Computed values

Crystal  Space group  Case  Method  Remark  Result
zinc germanium nitride (ZnGeN2)  I-42d, no. 122  temperature: 300, mass of: N, mass: 7.0  Boltzmann equation in r2SCAN, with N's mass set to 7  -  κl,avg (300 K, BTE, r2SCAN, mass of one element modified) 74.10 W/m-K; phonon thermal conductivity κph in the highest-κ direction at 300 K, from the Boltzmann equation with r2SCAN and a modified mass for one element 81.12 W/m-K; minimum over directions of the lattice thermal conductivity κl at 300 K from r2SCAN Boltzmann transport with mass substitution on one element 70.59 W/m-K; κL,max/κL,min at 300 K (r²SCAN, BTE, mass of one element modified) 1.15; κ_lat (avg., isotopically pure, 300 K, r2SCAN-BTE, mass of one element modified) 87.04 W/m-K; r²SCAN BTE mode-averaged phonon linewidth normalized by frequency at 300 K with mass substitution on one element 0.41 %
Ba2AuAs  Fm-3m, no. 225  temperature: 300, mass of: Ba, mass: 226.0  Boltzmann equation in r2SCAN+rVV10, with Ba's mass set to 226  -  κl,avg (300 K, BTE, r2SCAN, mass of one element modified) 1.02 W/m-K; phonon thermal conductivity κph in the highest-κ direction at 300 K, from the Boltzmann equation with r2SCAN and a modified mass for one element 1.02 W/m-K; minimum over directions of the lattice thermal conductivity κl at 300 K from r2SCAN Boltzmann transport with mass substitution on one element 1.02 W/m-K; κL,max/κL,min at 300 K (r²SCAN, BTE, mass of one element modified) 1.00; κ_lat (avg., isotopically pure, 300 K, r2SCAN-BTE, mass of one element modified) 1.02 W/m-K; r²SCAN BTE mode-averaged phonon linewidth normalized by frequency at 300 K with mass substitution on one element 2.61 %
BeGeN2  Pna2_1, no. 33  temperature: 300, mass of: Be, mass: 65.4  Boltzmann equation in r2SCAN, with Be's mass set to 65.4  -  κl,avg (300 K, BTE, r2SCAN, mass of one element modified) 56.68 W/m-K; phonon thermal conductivity κph in the highest-κ direction at 300 K, from the Boltzmann equation with r2SCAN and a modified mass for one element 57.94 W/m-K; minimum over directions of the lattice thermal conductivity κl at 300 K from r2SCAN Boltzmann transport with mass substitution on one element 54.45 W/m-K; κL,max/κL,min at 300 K (r²SCAN, BTE, mass of one element modified) 1.06; κ_lat (avg., isotopically pure, 300 K, r2SCAN-BTE, mass of one element modified) 59.42 W/m-K; r²SCAN BTE mode-averaged phonon linewidth normalized by frequency at 300 K with mass substitution on one element 0.54 %
copper zinc silicon selenide (Cu2ZnSiSe4)  I-4, no. 82  temperature: 300, mass of: Zn, mass: 114.8  Boltzmann equation in r2SCAN, with Zn's mass set to 114.8  -  κl,avg (300 K, BTE, r2SCAN, mass of one element modified) 4.77 W/m-K; phonon thermal conductivity κph in the highest-κ direction at 300 K, from the Boltzmann equation with r2SCAN and a modified mass for one element 4.84 W/m-K; minimum over directions of the lattice thermal conductivity κl at 300 K from r2SCAN Boltzmann transport with mass substitution on one element 4.73 W/m-K; κL,max/κL,min at 300 K (r²SCAN, BTE, mass of one element modified) 1.02; κ_lat (avg., isotopically pure, 300 K, r2SCAN-BTE, mass of one element modified) 4.82 W/m-K; r²SCAN BTE mode-averaged phonon linewidth normalized by frequency at 300 K with mass substitution on one element 2.68 %
AlVO2(OH)2  C2/m, no. 12  temperature: 300, mass of: Al, mass: 52.0  Boltzmann equation in r2SCAN+rVV10, with Al's mass set to 52  without scattering by spins  κl,avg (300 K, BTE, r2SCAN, mass of one element modified) 46.41 W/m-K; phonon thermal conductivity κph in the highest-κ direction at 300 K, from the Boltzmann equation with r2SCAN and a modified mass for one element 56.65 W/m-K; minimum over directions of the lattice thermal conductivity κl at 300 K from r2SCAN Boltzmann transport with mass substitution on one element 26.76 W/m-K; κL,max/κL,min at 300 K (r²SCAN, BTE, mass of one element modified) 2.12; κ_lat (avg., isotopically pure, 300 K, r2SCAN-BTE, mass of one element modified) 46.47 W/m-K; lattice thermal conductivity along the a axis at 300 K from the Boltzmann transport equation in r2SCAN with the atomic mass of one element changed 27.83 W/m-K
AgAs2  P2_1/c, no. 14  temperature: 300, mass of: Ag, mass: 63.5  Boltzmann equation in r2SCAN, with Ag's mass set to 63.5  -  κl,avg (300 K, BTE, r2SCAN, mass of one element modified) 1.21 W/m-K; phonon thermal conductivity κph in the highest-κ direction at 300 K, from the Boltzmann equation with r2SCAN and a modified mass for one element 1.57 W/m-K; minimum over directions of the lattice thermal conductivity κl at 300 K from r2SCAN Boltzmann transport with mass substitution on one element 0.92 W/m-K; κL,max/κL,min at 300 K (r²SCAN, BTE, mass of one element modified) 1.70; κ_lat (avg., isotopically pure, 300 K, r2SCAN-BTE, mass of one element modified) 1.21 W/m-K; r²SCAN BTE mode-averaged phonon linewidth normalized by frequency at 300 K with mass substitution on one element 6.16 %
AlMo(BO3)2  R-3, no. 148  temperature: 300, mass of: Al, mass: 96.0  Boltzmann equation in r2SCAN, with Al's mass set to 96  without scattering by spins  κl,avg (300 K, BTE, r2SCAN, mass of one element modified) 26.64 W/m-K; phonon thermal conductivity κph in the highest-κ direction at 300 K, from the Boltzmann equation with r2SCAN and a modified mass for one element 28.44 W/m-K; minimum over directions of the lattice thermal conductivity κl at 300 K from r2SCAN Boltzmann transport with mass substitution on one element 23.03 W/m-K; κL,max/κL,min at 300 K (r²SCAN, BTE, mass of one element modified) 1.24; κ_lat (avg., isotopically pure, 300 K, r2SCAN-BTE, mass of one element modified) 27.41 W/m-K; lattice thermal conductivity along the a axis at 300 K from the Boltzmann transport equation in r2SCAN with the atomic mass of one element changed 28.44 W/m-K
BiTaNb2S6  P6_322, no. 182  temperature: 300, mass of: Nb, mass: 180.9  Boltzmann equation in r2SCAN, with Nb's mass set to 180.9  -  κl,avg (300 K, BTE, r2SCAN, mass of one element modified) 7.57 W/m-K; phonon thermal conductivity κph in the highest-κ direction at 300 K, from the Boltzmann equation with r2SCAN and a modified mass for one element 9.90 W/m-K; minimum over directions of the lattice thermal conductivity κl at 300 K from r2SCAN Boltzmann transport with mass substitution on one element 2.90 W/m-K; κL,max/κL,min at 300 K (r²SCAN, BTE, mass of one element modified) 3.41; κ_lat (avg., isotopically pure, 300 K, r2SCAN-BTE, mass of one element modified) 7.61 W/m-K; r²SCAN BTE mode-averaged phonon linewidth normalized by frequency at 300 K with mass substitution on one element 0.60 %
sulvanite-type Cu3VTe4  P-43m  temperature: 300, mass of: V, mass: 181.0  Boltzmann equation in r2SCAN, with V's mass set to 181  -  κl,avg (300 K, BTE, r2SCAN, mass of one element modified) 5.81 W/m-K; phonon thermal conductivity κph in the highest-κ direction at 300 K, from the Boltzmann equation with r2SCAN and a modified mass for one element 5.81 W/m-K; minimum over directions of the lattice thermal conductivity κl at 300 K from r2SCAN Boltzmann transport with mass substitution on one element 5.81 W/m-K; κL,max/κL,min at 300 K (r²SCAN, BTE, mass of one element modified) 1.00; κ_lat (avg., isotopically pure, 300 K, r2SCAN-BTE, mass of one element modified) 5.88 W/m-K; r²SCAN BTE mode-averaged phonon linewidth normalized by frequency at 300 K with mass substitution on one element 1.09 %
germanium monosulfide (GeS)  Cmc2_1, no. 36  temperature: 300, mass of: Ge, mass: 32.1  Boltzmann equation in r2SCAN+D4, with Ge's mass set to 32.1  -  κl,avg (300 K, BTE, r2SCAN, mass of one element modified) 9.20 W/m-K; phonon thermal conductivity κph in the highest-κ direction at 300 K, from the Boltzmann equation with r2SCAN and a modified mass for one element 17.17 W/m-K; minimum over directions of the lattice thermal conductivity κl at 300 K from r2SCAN Boltzmann transport with mass substitution on one element 3.00 W/m-K; κL,max/κL,min at 300 K (r²SCAN, BTE, mass of one element modified) 5.73; κ_lat (avg., isotopically pure, 300 K, r2SCAN-BTE, mass of one element modified) 9.44 W/m-K; r²SCAN BTE mode-averaged phonon linewidth normalized by frequency at 300 K with mass substitution on one element 1.08 %
BeAl2SiN4  I-42m, no. 121  temperature: 300, grain: 20, mass of: Be, mass: 24.3  Boltzmann equation in r2SCAN, with Be's mass set to 24.3  -  κl,avg (300 K, BTE, r2SCAN, mass of one element modified) 73.11 W/m-K; phonon thermal conductivity κph in the highest-κ direction at 300 K, from the Boltzmann equation with r2SCAN and a modified mass for one element 74.53 W/m-K; minimum over directions of the lattice thermal conductivity κl at 300 K from r2SCAN Boltzmann transport with mass substitution on one element 72.40 W/m-K; κL,max/κL,min at 300 K (r²SCAN, BTE, mass of one element modified) 1.03; κ_lat (avg., isotopically pure, 300 K, r2SCAN-BTE, mass of one element modified) 73.51 W/m-K; r²SCAN BTE mode-averaged phonon linewidth normalized by frequency at 300 K with mass substitution on one element 0.38 %
spinel MgRh2O4  Fd-3m, no. 227  temperature: 300, mass of: Rh, mass: 58.9  Boltzmann equation in r2SCAN, with Rh's mass set to 58.9  -  κl,avg (300 K, BTE, r2SCAN, mass of one element modified) 59.45 W/m-K; phonon thermal conductivity κph in the highest-κ direction at 300 K, from the Boltzmann equation with r2SCAN and a modified mass for one element 59.45 W/m-K; minimum over directions of the lattice thermal conductivity κl at 300 K from r2SCAN Boltzmann transport with mass substitution on one element 59.45 W/m-K; κL,max/κL,min at 300 K (r²SCAN, BTE, mass of one element modified) 1.00; κ_lat (avg., isotopically pure, 300 K, r2SCAN-BTE, mass of one element modified) 60.21 W/m-K; r²SCAN BTE mode-averaged phonon linewidth normalized by frequency at 300 K with mass substitution on one element 0.42 %
La3YSn4O14  R-3m  temperature: 300, mass of: Y, mass: 20.0  Boltzmann equation in r2SCAN, with Y's mass set to 20  -  κl,avg (300 K, BTE, r2SCAN, mass of one element modified) 2.31 W/m-K; phonon thermal conductivity κph in the highest-κ direction at 300 K, from the Boltzmann equation with r2SCAN and a modified mass for one element 3.32 W/m-K; minimum over directions of the lattice thermal conductivity κl at 300 K from r2SCAN Boltzmann transport with mass substitution on one element 1.80 W/m-K; κL,max/κL,min at 300 K (r²SCAN, BTE, mass of one element modified) 1.84; κ_lat (avg., isotopically pure, 300 K, r2SCAN-BTE, mass of one element modified) 2.31 W/m-K; r²SCAN BTE mode-averaged phonon linewidth normalized by frequency at 300 K with mass substitution on one element 7.90 %
MgZn3S4  I-42m, no. 121  temperature: 300, mass of: Zn, mass: 141.8  Boltzmann equation in r2SCAN+rVV10, with Zn's mass set to 141.8  -  κl,avg (300 K, BTE, r2SCAN, mass of one element modified) 13.83 W/m-K; phonon thermal conductivity κph in the highest-κ direction at 300 K, from the Boltzmann equation with r2SCAN and a modified mass for one element 13.89 W/m-K; minimum over directions of the lattice thermal conductivity κl at 300 K from r2SCAN Boltzmann transport with mass substitution on one element 13.72 W/m-K; κL,max/κL,min at 300 K (r²SCAN, BTE, mass of one element modified) 1.01; κ_lat (avg., isotopically pure, 300 K, r2SCAN-BTE, mass of one element modified) 15.17 W/m-K; r²SCAN BTE mode-averaged phonon linewidth normalized by frequency at 300 K with mass substitution on one element 0.80 %
Cu2ZnGeTe4  Pc, no. 7  temperature: 300, mass of: Zn, mass: 200.0  Boltzmann equation in r2SCAN, with Zn's mass set to 200  -  κl,avg (300 K, BTE, r2SCAN, mass of one element modified) 4.74 W/m-K; phonon thermal conductivity κph in the highest-κ direction at 300 K, from the Boltzmann equation with r2SCAN and a modified mass for one element 4.99 W/m-K; minimum over directions of the lattice thermal conductivity κl at 300 K from r2SCAN Boltzmann transport with mass substitution on one element 4.51 W/m-K; κL,max/κL,min at 300 K (r²SCAN, BTE, mass of one element modified) 1.11; κ_lat (avg., isotopically pure, 300 K, r2SCAN-BTE, mass of one element modified) 4.87 W/m-K; r²SCAN BTE mode-averaged phonon linewidth normalized by frequency at 300 K with mass substitution on one element 1.63 %
CuAu-ordered GaAlN2  -  temperature: 300, mass of: Al, mass: 69.7  Boltzmann equation in r2SCAN, with Al's mass set to 69.7  -  κl,avg (300 K, BTE, r2SCAN, mass of one element modified) 224.06 W/m-K; phonon thermal conductivity κph in the highest-κ direction at 300 K, from the Boltzmann equation with r2SCAN and a modified mass for one element 229.23 W/m-K; minimum over directions of the lattice thermal conductivity κl at 300 K from r2SCAN Boltzmann transport with mass substitution on one element 213.70 W/m-K; κL,max/κL,min at 300 K (r²SCAN, BTE, mass of one element modified) 1.07; κ_lat (avg., isotopically pure, 300 K, r2SCAN-BTE, mass of one element modified) 282.00 W/m-K; r²SCAN BTE mode-averaged phonon linewidth normalized by frequency at 300 K with mass substitution on one element 0.18 %